First-principles data

Task: estimate the r²SCAN result for TcO2 [P42/mnm].
Answer: G-modulus 69 GPa and modulus of elasticity 190 GPa

Task: estimate the r²SCAN result for D022 HfGa$_{3}$.
Answer: G-modulus 83 GPa and modulus of elasticity 200 GPa

Q: What does r²SCAN give for Mg$_{3}$Ti$_{2}$O$_{5}$ [No. 164]?
A: The G-modulus is 159 GPa and the modulus of elasticity is 377 GPa.

Q: What does r²SCAN give for LiAlTiO4 [Imma]?
A: The G-modulus is 93 GPa and the modulus of elasticity is 231 GPa.

Q: What does r²SCAN give for Hf$_{2}$PON [No. 156]?
A: The G-modulus is 104 GPa and the modulus of elasticity is 264 GPa.

Q: What does r2SCAN+rVV10 give for HgUO$_{4}$ [No. 65]?
A: The G-modulus is 25 GPa and the modulus of elasticity is 69 GPa.

Task: estimate the r²SCAN result for K$_{2}$Pd$_{6}$Sb [No. 12].
Answer: G-modulus 28 GPa and modulus of elasticity 74 GPa

Task: estimate the r²SCAN result for LiYS$_{2}$ [No. 166].
Answer: G-modulus 31 GPa and modulus of elasticity 77 GPa

Q: What does r²SCAN give for NdCuOSe [No. 129]?
A: The G-modulus is 34 GPa and the modulus of elasticity is 91 GPa.

Q: What does r²SCAN give for cubic perovskite RbPaO$_{3}$?
A: The G-modulus is 71 GPa and the modulus of elasticity is 183 GPa.

Task: estimate the r²SCAN result for MgZrN$_{2}$ [No. 156].
Answer: G-modulus 73.7 GPa and modulus of elasticity 194 GPa

Task: estimate the r²SCAN result for antifluorite Na$_{2}$O.
Answer: G-modulus 35 GPa and modulus of elasticity 86 GPa

Task: estimate the r²SCAN result for LiAl$_{2}$PN$_{4}$ [No. 121].
Answer: G-modulus 115 GPa and modulus of elasticity 287 GPa

Task: estimate the r²SCAN result for LiBaPO$_{4}$ [No. 173].
Answer: G-modulus 36 GPa and modulus of elasticity 93 GPa

Task: estimate the PBE in a virtual crystal result for strained W–4Os (glide component −1%, normal component +1%).
Answer: modulus of elasticity in shear 155 GPa, tetragonal shear modulus C′ 162 GPa and Peierls–Nabarro stress 0.899 GPa

Q: What does r²SCAN give for La$_{2}$LuScO$_{6}$ [No. 12]?
A: The G-modulus is 74 GPa and the modulus of elasticity is 191 GPa.